- Tl₅RhO₄ [C2/m]: r2SCAN+rVV10 ΔHf -0.72 eV atom⁻¹
- Rb₂CdHf₃O₈ [R3m]: r2SCAN shifted to the HSE06 gap optical absorption edge at 1 μm⁻¹ (direct transitions only) 5.15 eV, computed offset of the absorption onset above the band gap 0.36 eV, optical absorption edge at 10 μm⁻¹ (direct transitions only) 5.90 eV, coefficient of direct absorption for 589 nm light 0.00 per μm, ideal solar conversion efficiency of a 0.5 micron thick PV cell without phonon-assisted absorption 0.0 %
- Sc₈Ga₂Si [C2/m]: DFT (r2SCAN) Vzz at the Ga nucleus 4.54 ×10²¹ V/m², Ga quadrupolar asymmetry parameter ηQ 0.15, magnitude of CQ(Ga) 18.8 MHz, frequency of the uppermost Ga NQR line 9.43 MHz, Vzz at the Si nucleus 1.16 ×10²¹ V/m², Si quadrupolar asymmetry parameter ηQ 0.93
- Rb₃CeY₂Te₆ [C2/m]: r2SCAN+rVV10 mean Bader atomic volume of rubidium 29.8 Å3, mean Bader atomic volume of cerium 22.9 Å3, mean Bader atomic volume of yttrium 16.8 Å3, mean Bader atomic volume of tellurium 51.2 Å3